formula	space group	case	theory	remark	result
Ti₄NiCu	No. 123	zinc dopant on a nickel site (Zn_Ni), 1 in 4	MS-PBEl	doubtful: it includes the strain energy of another functional's geometry	substitution energy 0.5 eV
HfIr₆Si₄	No. 187	neutral hafnium on the iridium site (Hf_Ir) (11-fold site), 33-atom cell, from the pure elements	HSE06	doubtful: it includes the strain energy of another functional's geometry	defect formation energy 0.2 eV
ordered Mg₀.₁₂₅Cd₀.₈₇₅Se₀.₅Te₀.₅	No. 156	far pair	r²SCAN+D3(BJ)-ATM	doubtful: it includes the strain energy of another functional's geometry	interaction energy of the pair (negative for attraction) -0.228 eV
AuCu2Sn3	R-3	(11-20) surface, 7.3 Å film	PET-OMat-S (machine-learned potential)	-	surface energy 0.6 J/m²
Sc₂S₃	No. 70	vanadium dopant on a scandium site (site 1 of 2), 1 in 16	PBEsol	-	net spin moment of the cell 2 μB; largest spin moment on one atom 1.538 μB
Ti₁₀Si₇	No. 162	aluminum dopant on a silicon site (Al_Si) (12-fold site), 1 in 14	PBEsol	-	substitution energy 1.4 eV
MgBe2N2	P-3m1	neutral N vacancy, 45-atom cell	PBEsol	-	net spin moment of the cell 1 μB; largest spin moment on one atom 0.063 μB
(110)-oriented Fe₄Pt surface	No. 87	4.6 Å film	HISS	-	density of states within about 0.2 eV of the Fermi level 0.206 states/eV per atom; spin polarisation near the Fermi level 41.12 %; largest spin moment on one atom 3.443 μB
Rh₄Pt₅	-	thin film exposing the (110) face, about 12 Å thick ({100} on the underlying cubic axes), with Ni for the outermost Pt	PBEsol	-	net moment 0.3 μB per atom
MnTe₂	No. 63	neutral tellurium interstitial (Teᵢ), 24-atom cell	HISS	-	net spin moment of the cell 0.615 μB; largest spin moment on one atom 4.371 μB
PtSnMoS₆	No. 149	-	HSE06	-	theoretical smallest direct gap 0.510 eV
(100)-oriented Li₂BaAs₂ surface	No. 139	13.5 Å film	PBEsol	doubtful: the gap is so narrow that the bands may be crossed or inverted	theoretical smallest direct gap 0.344 eV
Ba₂PtCuSb₂	No. 187	neutral vacant copper site (Va_Cu), 24-atom cell, from the pure elements	r²SCAN+SOC	doubtful: it includes the strain energy of another functional's geometry	defect formation energy 0.6 eV
RbCaVI₅Cl	No. 1	-	r2SCAN	-	net moment 0.2 μB per atom
(100)-oriented CaAuBi₂ surface	No. 139	9.4 Å film	r2SCAN	-	surface energy 0.4 J/m²
Nb₃Ru₄Ga	No. 166	-	PET-MAD-S 1.6 (machine-learned potential)	-	shear modulus (Hill average) 66.43 GPa; Young's modulus (Hill average) 178.8 GPa; elastic constant C11 279.5 GPa; elastic constant C12 141.2 GPa; elastic constant C13 147.7 GPa; elastic constant C33 306.5 GPa